{"compound": "ordered Ba1.5Sr0.5GeO4", "space_group": "P-3m1", "method": "r²SCAN", "elastic shear modulus [GPa]": 28.2, "Young's modulus E [GPa]": 75.1, "transverse contraction ratio": 0.33, "crystallographic density D_x [g/cc]": 5.41, "bulk modulus (K) [GPa]": 74.1, "universal anisotropy index (5G_V/G_R + K_V/K_R − 6)": 2.9}
{"compound": "AgTi3S6", "space_group": "R-3", "method": "r²SCAN", "Drude plasma frequency [eV]": 2.24, "root mean square (RMS) electron velocity on the Fermi surface [×10⁵ m/s]": 3.05, "bulk resistivity × electron mean free path [×10⁻¹⁶ Ω m²]": 31.5, "lowest plasma frequency ω_p [eV]": 1.18, "maximum plasma energy ħω_p [eV]": 2.62, "resistivity–mean free path product along the best axis [×10⁻¹⁶ Ω m²]": 23.3}
{"compound": "Au4IrSc5", "space_group": "P4/mmm", "method": "r²SCAN", "B_0 [GPa]": 126}
{"compound": "NiGe4", "space_group": "I4/mmm", "method": "r²SCAN", "abs. cross section per particle volume (small sphere in water, 400–700 nm) [μm²/μm³]": 11, "abs. cross section per particle volume (small sphere in water, 700–1350 nm) [μm²/μm³]": 2.7}
{"compound": "I6UV", "space_group": "C2/m", "method": "r²SCAN+U+rVV10", "electron occupation of the 6d subshell per uranium atom": 2.4, "electron occupation of the 5f subshell per uranium atom": 2.9, "occupied U 5f band centre relative to the VBM [eV]": -0.60, "electron occupation of the 3d subshell per vanadium atom": 3.7, "occupied V 3d band centre relative to the VBM [eV]": -1.07, "electron occupation of the 5p subshell per iodine atom": 5.2}
{"compound": "CeAuIn", "space_group": "P-62m", "method": "r²SCAN", "abs. cross section per particle volume (small sphere in water, 400–700 nm) [μm²/μm³]": 16, "abs. cross section per particle volume (small sphere in water, 700–1350 nm) [μm²/μm³]": 4.3}
{"compound": "C6H16N6O6", "space_group": "P21/c", "method": "r²SCAN+rVV10", "energy above the ground-state hull [meV per atom]": 105, "cohesive energy (E_coh) [eV/atom]": 4.38, "crystallographic density D_x [g/cc]": 1.59}
{"compound": "Ba2Ag2SeSF2", "space_group": "P4mm", "method": "r²SCAN", "electron occupation of the 3p subshell per sulfur atom": 5.2, "occupied S 3p band centre relative to the VBM [eV]": -2.28, "electron occupation of the 2p subshell per fluorine atom": 5.7, "occupied F 2p band centre relative to the VBM [eV]": -4.83}
{"compound": "Ag8AuF6", "space_group": "P-3", "method": "r²SCAN", "D(E_F) [per eV per atom]": 0.11}
{"compound": "VW3Mo6", "space_group": "P21/m", "method": "r²SCAN", "theoretical band gap [eV]": 0.0}
{"compound": "NZr6", "space_group": "P-31m", "method": "r²SCAN", "second-order elastic constant C11 [GPa]": 194, "second-order elastic constant C12 [GPa]": 75.4, "second-order elastic constant C13 [GPa]": 68.3, "second-order elastic constant C33 [GPa]": 196, "second-order elastic constant C44 [GPa]": 51.2, "second-order elastic constant C15 [GPa]": 3.3}
{"compound": "BeCdTe2", "space_group": "Pmn21", "method": "r²SCAN+rVV10", "mean atoms-in-molecules (AIM) charge on Cd [e]": 0.58, "mean atoms-in-molecules (AIM) charge on Be [e]": 1.55, "mean atoms-in-molecules (AIM) charge on Te [e]": -1.07}